2×2-reconstructed InN(0001) with N adatoms and H termination outside the reaction site, reaction OH* + H* → H2O(g) (recombinative desorption) at an adatom and the nearest rest atom (N-H and In-OH), cell cross-section 1.30 nm² parallel to the surface; rev-vdW-DF2//r²SCAN+rVV10 (remark: r2SCAN+rVV10 missed its lab check on barriers; a structure isn't fully relaxed; no saddle was found); barrier height: 2.83 eV
AlN(0001) with co-adsorbed H on surrounding sites, reaction C2H5* + H* → C2H6(g) (recombinative desorption) at two neighbouring top atoms (Al-C2H5 and Al-H), θ_H = 0.75 ML, cell area 1.00 nm²; rev-vdW-DF2//r²SCAN+rVV10 (remark: r2SCAN+rVV10 missed its lab check on barriers; the saddle covers only part of the step); barrier height: 2.52 eV; energetic span δE, max(E$_{j}$ − E$_{i}$) with state j after state i, desorption included: 2.52 eV
H-covered 2×2 In$_{0.5}$Ga$_{0.5}$P(001) surface, reaction SiH4(g) + H* → SiH3* + H2(g) (exchange with a surface group; the molecule's H atom bonds to the surface group's H atom, and the rest of the molecule stays on the surface) at a surface P atom, 1.28 nm² periodic cell with one H atom on every dimer; ωB97M-V//r²SCAN+rVV10 (remark: not checked against measurements; one random arrangement of the alloy); activation barrier from the adsorbed state: 1.79 eV; ΔE‡ measured from the infinitely separated reactants: 1.44 eV; energetic span δE, max(E$_{j}$ − E$_{i}$) with state j after state i, desorption included: 1.79 eV
amorphous SiO2 with 1.4 free OH per nm², ligand transfer O* + SiF4 → O-SiF3* + F*, which hands F to a top Si atom (originally bonded to 4 O), 1.45 nm² cell; RPBE//r²SCAN+rVV10 (remark: not checked against measurements; one patch of a glass that a learned potential made; the site is in a strained three-membered ring; the surface is metastable, as it has a lower form); intrinsic activation energy (relative to the adsorbed reactant): 1.07 eV; relative energy of the transition state, with the separated reactants as zero: 1.45 eV; reverse activation barrier, E$_{a}$,rev: 2.41 eV; E$_{a}$,overall (largest rise from any state to a later one): 1.45 eV
Ge(110):H (1 H per top Ge), etch step (*Ge)(*GeH)2Ge(CH3) + H2O(g) → (*Ge)(*GeH)Ge(CH3)(OH) + *GeH2 (H2O breaking the Ge-Ge chain bond), computational cell spanning 1.36 nm² in the surface plane; r²SCAN+rVV10 (remark: this method missed its lab check on barriers; a higher saddle may lie on the way; the saddle covers only part of the step); energy barrier from the adsorbed reactants to the transition state: 2.32 eV; transition-state energy minus the sum of the isolated reactant energies: 2.12 eV; reverse activation barrier: 0.74 eV
F-terminated wurtzite ZnO(10-10) with 11.9 F/nm², ligand transfer F* + BCl3 → Cl* + BFCl2, which hands Cl to a top Zn atom (originally bonded to 4 F and 1 O; already with 1 Cl in place of as many F), simulation cell with a 1.34 nm² cross-section parallel to the surface; RPBE//r²SCAN+rVV10 (remark: r2SCAN+rVV10 missed its lab check on barriers; a barrierless path may exist; the saddle covers only part of the step; the surface is metastable, as it has a lower form); E$_{a}$ from the initial state of the path: 0.27 eV; relative energy of the transition state, with the separated reactants as zero: 0.71 eV; energy barrier of the back reaction from the adsorbed products: 1.14 eV
unpassivated β-Ga$_{2}$O$_{3}$ (010) surface, etch step PF3(g) → F (on 2 Ga) + PF2 (on 1 Ga and 1 O), with the surface's Ga-O parted (PF3 breaking its P-F bond), computational cell spanning 1.37 nm² in the surface plane; RPBE//r²SCAN+rVV10 (remark: not checked against measurements; the path starts from an adduct; the saddle covers only a later part of the step; the surface is metastable, as it has a lower form); energy barrier from the adsorbed reactants to the transition state: 0.16 eV; transition-state energy minus the sum of the isolated reactant energies: 0.06 eV
otherwise bare GaN(10-10) surface with one Sc in the nearest same-type top site not bonded to the site, reaction NH3(g) + CH3* → NH2* + CH4(g) (exchange with a surface group; the molecule's H atom bonds to the surface group's C atom, and the rest of the molecule stays on the surface) at a surface Ga atom, neighbouring N capped by H, 1.32 nm² simulation cell; r²SCAN+rVV10 (remark: not checked against measurements; the barrier may be largely the molecule's release from another site); activation barrier from the adsorbed state: 1.61 eV; ΔE‡ measured from the infinitely separated reactants: 0.00 eV; reverse barrier height with respect to the products in their adsorbed state: 1.54 eV
pristine TiO$_{2}$-terminated (001) facet of SrTiO$_{3}$ in its tetragonal phase, etch step *TiF3 + HF(g) → *TiF3-F + H (on 1 O), where F is shared with Ti, Sr and Sr (HF splitting its H-F bond; once the site has reacted with 3 HF), simulation cell with a 1.21 nm² cross-section parallel to the surface; HSE06-D3(BJ)//r²SCAN+rVV10 (remark: not checked against measurements); E$_{a}$ (relative to an intermediate): 0.60 eV; relative energy of the transition state, with the separated reactants as zero: -0.52 eV
(0001) surface of fluorinated α-Al$_{2}$O$_{3}$, 15.3 F atoms/nm², ligand transfer F* + Al(C2H5)3 → C2H5* + AlF(C2H5)2, which hands C2H5 to a top Al atom (originally bonded to 3 O and 3 F), simulation cell with a 1.37 nm² cross-section parallel to the surface; HSE06-D3(BJ)//r²SCAN+rVV10 (remark: r2SCAN+rVV10 missed its lab check on barriers; a surface atom is also pulled from its site); intrinsic activation energy (relative to the adsorbed reactant): 1.60 eV; relative energy of the transition state, with the separated reactants as zero: 0.91 eV; energy barrier of the back reaction from the adsorbed products: 0.74 eV
β-Si$_{3}$N$_{4}$(0001) slab with 6.0 NH$_{2}$ and 6.0 NH surface sites per nm², reaction N-H* + Si(NCO)4 → N-Si(NCO)3* + HNCO (first ligand exchange), calculated in a cell of 1.50 square nanometers; RPBE//r²SCAN+rVV10 (remark: r2SCAN+rVV10 missed its lab check on barriers); E$_{a}$ as the largest rise from a minimum to a saddle point: 0.97 eV; energy of the activated complex with the isolated reactants taken as zero: 1.41 eV; back-reaction barrier from the surface-bound products: 0.90 eV; overall barrier height including desorption, max(E$_{j}$ − E$_{i}$) over all states i and later states j: 1.41 eV
fluorinated monoclinic HfO$_{2}$(-111) surface at a F coverage of 18.3 nm⁻², ligand transfer F* + AlCl2(CH3) → Cl* + AlFCl(CH3), which hands Cl to a top Hf atom (originally bonded to 5 F and 3 O), simulation cell with a 1.31 nm² cross-section parallel to the surface; HSE06-D3(BJ)//r²SCAN+rVV10 (remark: r2SCAN+rVV10 missed its lab check on barriers; a higher saddle may lie on the way; a lower path may exist; other bonds change too; the barrier may be largely the molecule's release from another site; the starting site has a lower form; the surface is metastable, as it has a lower form); intrinsic activation energy (relative to the adsorbed reactant): 1.58 eV; relative energy of the transition state, with the separated reactants as zero: 0.03 eV; reverse barrier height referenced to an intermediate: 0.19 eV